Simulation summary

According to DD-RSH-CAM, ZnSnBr$_6$ [R-3, rhombohedral] has a calculated E$_{gap}$ of 2.2 eV.
At the N12 level, BaCF [C2/m] (+1.5% shear strain between [100] and [010]) shows a calculated E$_{gap}$ of 3.5 eV.